Simulation summary

Al$_{12}$Pt$_{6}$Sr [R-3m] by r²SCAN -> strontium electric field gradient (V$_{zz}$) -1.27 ×10²¹ V/m², asymmetry parameter of the electric field gradient at Sr 0.00, modulus of the strontium nuclear quadrupole coupling e²Qq/h 9.36 MHz, highest-frequency Sr NQR line 1.56 MHz
YHfFe10 [Pmmm] by r²SCAN -> yttrium electric field gradient (V$_{zz}$) 7.26 ×10²¹ V/m², asymmetry parameter of the electric field gradient at Y 0.01, hafnium electric field gradient (V$_{zz}$) 25.9 ×10²¹ V/m², asymmetry parameter of the electric field gradient at Hf 0.11, modulus of the hafnium nuclear quadrupole coupling e²Qq/h 2114 MHz, highest-frequency Hf NQR line 452 MHz
NpTl$_{3}$K$_{2}$O$_{6}$ [C2/m] by r²SCAN -> potassium electric field gradient (V$_{zz}$) 2.35 ×10²¹ V/m², asymmetry parameter of the electric field gradient at K 0.73, modulus of the potassium nuclear quadrupole coupling e²Qq/h 3.43 MHz, highest-frequency K NQR line 1.86 MHz, neptunium electric field gradient (V$_{zz}$) -33.3 ×10²¹ V/m², asymmetry parameter of the electric field gradient at Np 0.10
ScKGeBr$_{6}$ [P-31c] by r2SCAN+rVV10 -> potassium electric field gradient (V$_{zz}$) -0.34 ×10²¹ V/m², asymmetry parameter of the electric field gradient at K 0.00, modulus of the potassium nuclear quadrupole coupling e²Qq/h 0.493 MHz, highest-frequency K NQR line 0.246 MHz, scandium electric field gradient (V$_{zz}$) -0.186 ×10²¹ V/m², asymmetry parameter of the electric field gradient at Sc 0.00